Computed values

## zinc-blende GeSi, gold substitutional on silicon (AuSi), an ordered alloy, charge 0, spin 1/2, about Cs symmetry, nucleus: Ge with 3 Si at 2.35 to 2.43 Å and 1 Au at 2.47 Å, 3.9 Å from the atom with the most spin
PBEsol on HSE06 geometries results
remark: not the lowest state that a search found; the ground state is unsure; sensitive to the k-mesh; rough, as it's sensitive to the k-mesh; the isotropic part lacks core polarization
isotropic ⁷³Ge hyperfine coupling a: 4.38 MHz
axial ⁷³Ge hyperfine coupling b (A∥ = a + 2b): 0.78 MHz

## alpha-quartz GeO2 (P3121), Al on Ge's site next to N on O's site, charge +1, spin 1/2, about C1 symmetry, nucleus: Ge with 4 O at 1.71 to 1.77 Å, 4.21 Å from the atom with the most spin
DFT-HSE06 results
remark: the isotropic part lacks core polarization
isotropic ⁷³Ge hyperfine coupling a: -4.23 MHz
axial ⁷³Ge hyperfine coupling b (A∥ = a + 2b): -0.36 MHz

## germanium, substitutional nitrogen atom complexed with a substitutional carbon atom (NGe–CGe), at the measured lattice, charge -2, spin 1/2, about C1 symmetry, nucleus: Ge with 4 Ge at 2.46 to 2.52 Å, 5.59 Å from the atom with the most spin
r2SCAN on HSE06 geometries results
remark: probably depends on the cell's size; the isotropic part lacks core polarization
isotropic ⁷³Ge hyperfine coupling a: -14.6 MHz
axial ⁷³Ge hyperfine coupling b (A∥ = a + 2b): -1.59 MHz

## α-quartz silicon dioxide, sulfur substitutional on oxygen complexed with a germanium substitutional on silicon (SO–GeSi), charge -1, spin 1/2, about C1 symmetry, nucleus: Ge with 3 O at 1.81 to 1.84 Å and 1 S at 2.39 Å, part of the defect and with the most spin
PBEsol on HSE06 geometries results
remark: a lower, rearranged state exists; the isotropic part lacks core polarization
isotropic ⁷³Ge hyperfine coupling a: -684 MHz
axial ⁷³Ge hyperfine coupling b (A∥ = a + 2b): -9.04 MHz